First-principles data

- Zr3Ge2 (P4/mbm), (100) surface: r²SCAN surface energy 1.92 J/m2
- Zr₂Be₁₇(101̄1) surface (R3̄m, #166): r2SCAN+rVV10 surface energy 2.88 J/m2
- Hf₄AuC₂N(011̄8) surface (R3̄m, #166): GGA-PBEsol surface energy 1.69 J/m2
- orthorhombic Bi2Se3 (Pnma), (301) surface: r2SCAN+D4 surface energy 0.29 J/m2
- Zr₂Ga₃(101) surface (Fdd2, #43): r²SCAN surface energy 1.73 J/m2
- TaVO4 (I41md), (100) surface: r²SCAN surface energy 0.94 J/m2
- Ba₁₇Cr₁₂RhS₃₆(12̄0) surface (P1, #1): r²SCAN surface energy 0.59 J/m2
- LiReO₂F₄(001) surface (P4̄2₁m, #113): r2SCAN+rVV10 surface energy 0.15 J/m2
- KBaBiWO₆(110) surface (F4̄3m, #216): r²SCAN surface energy 0.63 J/m2
- Ta₃Mo(015) surface (Immm, #71): r²SCAN surface energy 2.97 J/m2
- LuPdGa(210) surface (Pnma, #62): r²SCAN surface energy 1.31 J/m2
- Ni₂V₂O₇ (nickel(II) pyrovanadate) (P2₁/c, #14), (010) face: r²SCAN surface energy 0.74 J/m2